Computed values

Zr₃MoC₄ (No. 139)
functional: HISS
density of states within about 0.2 eV of the Fermi level: 0.270 states/eV per atom

VZnCd2Pb3 (C2/m)
functional: PBEsol
remark: not the ground state
mean distance from the Pb site to its 10 nearest neighbours: 3.122 Å

TiIrRhGa (No. 119)
functional: PBEsol
formation energy: -0.85 eV/atom

NpAsS (No. 129)
functional: PBEsol
volume: 19.1 Å³/atom

ScPt₂Cd (No. 123)
functional: HSE06
calculated band gap: 0.00 eV

Sn₂Cd₃SeTe₄ (No. 107)
functional: LDA
calculated band gap: 0.00 eV

Y₃Pt₂Ni₃ (No. 189)
functional: SevenNet-0 (machine-learned potential)
shear modulus (Hill average): 29.40 GPa
Young's modulus (Hill average): 81.58 GPa
elastic constant C11: 156.5 GPa
elastic constant C12: 117.5 GPa
elastic constant C13: 93.04 GPa
elastic constant C33: 167.2 GPa

MgCo₄Zn₃ (No. 123)
functional: r2SCAN
formation energy: 0.06 eV/atom

Lu₄SiSe₃ (No. 139)
functional: PET-OMat-S (machine-learned potential)
bulk modulus: 77 GPa

NbW4Co5 (P4/mmm)
functional: PBEsol
remark: without LO-TO splitting
highest zone-center phonon: 232 cm-1

COTe (No. 160)
functional: HSE06+D3
calculated band gap: 3.98 eV

Ba₂CaRuSe₆ (No. 87), -2.4% biaxial strain in the (001) plane
functional: SOGGA
magnetic moment: 0.00 μB/atom

MgHg₂ZnTe₄ (No. 115)
functional: HSE06
volume: 33.3 Å³/atom

Pb₂CN₂Cl₂ (No. 12)
functional: MACE-MPA-0 (machine-learned potential)
remark: doubtful: it relaxed to a cell whose proportions differ from the given one's by over 8%
formation energy: -0.57 eV/atom

SrGe2Te3 (Immm)
functional: EV93
calculated band gap: 0.85 eV

Mg₂Zn₃Te₂O₃ (No. 1)
functional: PBEsol
electron effective mass: 0.13 m_e